SiO2(101) (α-cristobalite, 4.9 single silanols/nm²), band of the O-C stretch of CH2 bonded to C and O (mixed with the C-C stretch of CH3 bonded to C; the 3rd highest in wavenumber of 3 such; one mode per cell) at the reacting site after the step O-H* + Hf(OEt)4 → O-Hf(OEt)3* + EtOH, computational cell 1.6 nm² in area; rev-vdW-DF2 (remark: the product may have lower forms); mean length of the bonds involved in the stretch: 1.428 Å
β-Si3N4(0001) with 6.0 NH2 and 6.0 NH per nm², band of the Si-C stretch of CH3 bonded to Si (mixed with the symmetric Si-N stretch of NH bonded to two Si; one mode per cell) at the reacting site after the step N-H* + SiMe3Cl → N-SiMe3* + HCl, 1.5 nm² cell; PBEsol (remark: the product may have lower forms); mean length of the bonds involved in the stretch: 1.878 Å
clean Ru(0001) surface, band of the antisymmetric In-C stretch of CH3 bonded to In (one mode per cell) at the reacting site after the step InMe3 → InMe2* + Me*, computational cell 1.0 nm² in area; rev-vdW-DF2 (remark: the product may have lower forms); mean length of the bonds involved in the stretch: 2.206 Å
clean (2 × 1) Si(001) surface, band of the symmetric Ge-H stretch of GeH2 bonded to two Ge (one mode per cell) at the reacting site after the step Ge2H6(g) → Ge2H5* + H* (at the two atoms of one dimer (bare Ge and bare Ge)), computational cell 2.4 nm² in area; PBEsol (remark: the product may have lower forms); mean length of the bonds involved in the stretch: 1.541 Å
hydroxylated monoclinic HfO2(-111), with 2.3 terminal OH and 2.3 bridging OH per nm², band of the C-C stretch of CH bonded to two C and Ru (mixed with the bend of CH bonded to two C and Ru; the higher in wavenumber of 2 such; 2 modes per cell) at the reacting site after the step O-H* + RuCp2 → O-Ru(C5H5)* + CpH, 1.3 nm² cell; r2SCAN+rVV10 (remark: the product may have lower forms); mean length of the bonds involved in the stretch: 1.433 Å; longitudinal interatomic force constant (Cartesian IFC) of the bond: 27.6 eV/Å²; band composition (share of the assigned motion): 73 %